| compound | symmetry | system | theory | computed minimum direct energy gap [eV] |
|---|---|---|---|---|
| rock-salt magnesium sulphide | - | (001) facet, 12.9 Å thin film | WC | 3.155 |
| antifluorite sodium selenide | Fm3̄m, No. 225 | (110) facet, 19.4 Å thin film | DFT (PBE) | 2.007 |
| Pb₃MgI₈ | P2/m, No. 10 | - | HSE06@PBE | 3.170 |
| AlIn₂PAs₂ | Cm, No. 8 | (010) facet, 4.2 Å thin film | PBE0@PBE | 3.192 |